DFT results

1. lithium tetrabromopalladate(II) (Cmce, No. 64): r2SCAN+rVV10 bulk elastic modulus 24 GPa
2. calcium hafnium nitride CaHf4N6 (P2/m, No. 10): r2SCAN meta-GGA bulk elastic modulus 158 GPa
3. platinum copper arsenide Pt5CuAs (P4/mmm, No. 123): r2SCAN+rVV10 bulk elastic modulus 225 GPa
4. magnesium niobium nitride MgNb35N18 (Cm, No. 8): r2SCAN meta-GGA bulk elastic modulus 263 GPa
5. calcium scandium oxide CaSc3O5 (Cmcm, No. 63): r2SCAN meta-GGA bulk elastic modulus 165 GPa
6. yttrium zirconium nitride Y4ZrN5 (I4/m, No. 87): r2SCAN meta-GGA bulk elastic modulus 187 GPa
7. Li-Ni-Sn compound LiNiSn (Pnma, No. 62): r2SCAN meta-GGA bulk elastic modulus 56 GPa
8. copper beryllium germanide Cu29Be3Ge4 (P31m, No. 157): r2SCAN meta-GGA bulk elastic modulus 154 GPa
9. Pd-Tl compound Pd5Tl3 (C2/c, No. 15): r2SCAN meta-GGA bulk elastic modulus 115 GPa
10. aluminum chromium oxide AlCrO3 (R-3, No. 148): r2SCAN meta-GGA bulk elastic modulus 245 GPa
11. Ba7Fe8PdAs16O44 (Pm, No. 6): r2SCAN+U bulk elastic modulus 64 GPa
12. titanium tantalum nitride TiTa2N2 (R-3m, No. 166): r2SCAN meta-GGA bulk elastic modulus 292 GPa
13. hafnium titanium nitride Hf4TiN5 (I4/m, No. 87): r2SCAN meta-GGA bulk elastic modulus 273 GPa
14. LiMgBeInTe4 (I-4, No. 82): r2SCAN+rVV10 bulk elastic modulus 38 GPa
15. MoC (I41md): DFT-LDA bulk elastic modulus 391 GPa
16. CsB4H (I4/mmm, No. 139): r2SCAN+rVV10 bulk elastic modulus 56 GPa
17. Nb-Ni-Cu compound Nb2Ni5Cu (Pmm2, No. 25): r2SCAN meta-GGA bulk elastic modulus 222 GPa
18. As2Se2S (C2/m, No. 12): r2SCAN+rVV10 bulk elastic modulus 25 GPa
19. Ni5OF8 (Immm, No. 71): r2SCAN+U bulk elastic modulus 95 GPa
20. Cu3SbTe4 (I-42m): r2SCAN+rVV10 bulk elastic modulus 57 GPa
21. Sc-Hf-Os compound ScHfOs2 (Fm-3m, No. 225): DFT (PBEsol) bulk elastic modulus 214 GPa
22. indium gallium nitride InGaN2 (P-4, No. 81): r2SCAN meta-GGA bulk elastic modulus 165 GPa
23. Ti3TaNi12 (Im-3m): r2SCAN meta-GGA bulk elastic modulus 219 GPa
24. copper gold thallium phosphide CuAuTlP2 (Cmcm, No. 63): r2SCAN meta-GGA bulk elastic modulus 80 GPa
25. Ti2Sb3S4 (P-1, No. 2): r2SCAN+D4 bulk elastic modulus 31 GPa
26. strontium ruthenium oxide Sr4Ru2O9 (P321, No. 150): r2SCAN meta-GGA bulk elastic modulus 95 GPa
27. KZr6C4Te4 (P2/m, No. 10): r2SCAN+rVV10 bulk elastic modulus 70 GPa
28. Hf2Si3Te (Cmcm): r2SCAN+rVV10 bulk elastic modulus 72 GPa
29. HfTa3PbB4 (Immm): r2SCAN meta-GGA bulk elastic modulus 159 GPa
30. cubic antiperovskite Ni3ZnN: r2SCAN meta-GGA bulk elastic modulus 216 GPa
31. AgVP2S6 (P2/c, No. 13): r2SCAN+rVV10 bulk elastic modulus 32 GPa
32. sodium thulium zirconium selenide NaTmZrSe4 (P2/c, No. 13): r2SCAN+rVV10 bulk elastic modulus 34 GPa